Simulation summary

crystal, symmetry, case, method, remark, result
Na₃Ca₃AlP₄, #186, at 600 K, r²SCAN, -, median free path (heat carriers) 14 nm; median speed (heat carriers) 3.2 km/s; median lifetime (heat carriers) 4.1 ps
hauerite (MnS2), Pa-3, -, r²SCAN, -, rms displacement along one axis at 0 K (Mn) 0.050 Å; rms displacement along one axis at 0 K (S) 0.051 Å
InSnF₃, #8, -, r2SCAN+rVV10 and r2SCAN, -, elastic constant (C11) 21.1 GPa; elastic constant (C12) -8.4 GPa; elastic constant (C13) 8.2 GPa; elastic constant (C22) 57.6 GPa; elastic constant (C23) 7.7 GPa; elastic constant (C33) 14.5 GPa
Al₂GeO₅, #63, at 300 K, r²SCAN, -, cubic forces at classical thermal displacements percent of harmonic 11; four phonon percent of heat carrying phonons scattering 10; tunnelling percent of conductivity 9
CaZrO3, R3c, -, r²SCAN, without LO-TO splitting, top optical phonon 769 cm-1
tungsten ditelluride (WTe₂), #31, -, r2SCAN+rVV10, "may be too low, without LO-TO splitting", highest phonon frequency 240 cm-1
BaPd3Ag2, P6/mmm, -, r²SCAN, -, phonon energy below which half of the resistivity at 77 K lies 7.6 meV
CsCuAlF6, Pnma, -, r²SCAN, -, net moment 0.00 μB/atom